Computed values

SrBe<sub>3</sub>O<sub>4</sub> [P6<sub>3</sub>22], ion: He, by: interstitial, directions: 1; r²SCAN (on a learned potential's structures, which DFT didn't relax again where its forces were small, with any size correction from that potential's own relaxations); migration barrier for interstitial He along the easiest path: 1.94 eV